| Crystal | Space group | Theory | Result |
|---|---|---|---|
| zinc-blende InBi | - | HISS | DOS within ~0.4 eV of EF 0.048 states/eV per atom; maximum zone-centre vibrational frequency of the computational cell 153.3 cm-1 |
| Cd2 K2 S1 Se2 | C2/m, No. 12 | r²SCAN | formation energy from the elements -1.08 eV atom⁻¹ |